DFT results

We ran DFT (r2SCAN) on heavily doped GaSb (F-43m) with 1.56% substitution of Ga by Cd ([Cd] = 2.7×10²⁰ cm⁻³) (periodic array of neutral dopants, at the undoped r2SCAN+rVV10 lattice) and found that its mean linear strain ε_lin if the fixed-cell constraint were released is 0.077 % and its (Δa/a)/N_dopant is 2.82 Å^3.
When crystalline InGaZnO₄ (R3m) containing 7.7×10²⁰ cm⁻³ of substitutional La on 6.25% of the Zn positions (crystal with Ga and Zn in separate layers, periodic array of neutral dopants, at the undoped r2SCAN lattice) is calculated with DFT (r2SCAN) (remark: not checked against measurements), the mean linear strain ε_lin if the fixed-cell constraint were released is 0.494 %, the (c − c₀)/c₀ expected on cell optimisation is 0.981 %, the basal-plane strain upon cell relaxation is 0.250 %, the (Δa/a)/N_dopant is 6.44 Å^3 and the calculated ΔEg from dopant-induced strain only is -0.069 eV.
When Al-substituted InP (F-43m, In-site dopant fraction 6.25%, dopant concentration 1.2×10²¹ cm⁻³) (periodic array of neutral dopants, at the undoped r2SCAN+rVV10 lattice) is calculated with DFT (r2SCAN) (remark: not checked against measurements), the mean linear strain ε_lin if the fixed-cell constraint were released is -0.485 %, the (Δa/a)/N_dopant is -3.95 Å^3 and the calculated ΔEg from dopant-induced strain only is 0.085 eV.
We ran r2SCAN+rVV10 on MoTe₂ (2H polytype, P63/mmc) containing 5.4×10²⁰ Ti atoms per cm³ on 4.17% of its Mo lattice sites (bulk layered crystal, periodic array of neutral dopants, at the undoped r2SCAN+rVV10 lattice, site symmetry mm2) (remark: not checked against measurements; another form is close in energy, and other methods may prefer it) and found that its mean linear strain ε_lin if the fixed-cell constraint were released is 0.083 %, its (c − c₀)/c₀ expected on cell optimisation is -0.262 %, its basal-plane strain upon cell relaxation is 0.255 %, its (Δa/a)/N_dopant is 1.53 Å^3 and its calculated ΔEg from dopant-induced strain only is -0.020 eV.
We ran DFT (r2SCAN) on heavily doped InP (F-43m) with 1.56% substitution of In by Sc ([Sc] = 3.1×10²⁰ cm⁻³) (periodic array of neutral dopants, at the undoped r2SCAN+rVV10 lattice) (remark: not checked against measurements) and found that its mean linear strain ε_lin if the fixed-cell constraint were released is 0.013 %, its (Δa/a)/N_dopant is 0.42 Å^3 and its calculated ΔEg from dopant-induced strain only is -0.002 eV.
We ran DFT (r2SCAN) on cubic SrTiO₃ (Pm-3m) with Zr/(Zr+Ti) = 6.25% (1.0×10²¹ cm⁻³) (periodic array of neutral dopants, at the undoped r2SCAN lattice) (remark: not checked against measurements; forms that distort the whole host were lower) and found that its mean linear strain ε_lin if the fixed-cell constraint were released is 0.392 %, its (Δa/a)/N_dopant is 3.74 Å^3 and its calculated ΔEg from dopant-induced strain only is -0.026 eV.
When cubic SrTiO₃:La (Pm-3m) with La_Sr on 3.7% of Sr sites, 6.2×10²⁰ cm⁻³ (periodic array of neutral dopants, at the undoped r2SCAN lattice) is calculated with DFT (r2SCAN) (remark: not checked against measurements; forms that distort the whole host were lower), the mean linear strain ε_lin if the fixed-cell constraint were released is 0.028 %, the (Δa/a)/N_dopant is 0.44 Å^3 and the calculated ΔEg from dopant-induced strain only is -0.002 eV.
We ran DFT (r2SCAN) on P-4m2 GaAlAs₂ with 3.4×10²⁰ C atoms/cm³ occupying 1.56% of the As positions (ordered alloy, periodic array of neutral dopants, at the undoped r2SCAN lattice) (remark: not checked against measurements) and found that its mean linear strain ε_lin if the fixed-cell constraint were released is -0.315 %, its (c − c₀)/c₀ expected on cell optimisation is -0.298 %, its basal-plane strain upon cell relaxation is -0.323 %, its (Δa/a)/N_dopant is -9.20 Å^3 and its calculated ΔEg from dopant-induced strain only is 0.030 eV.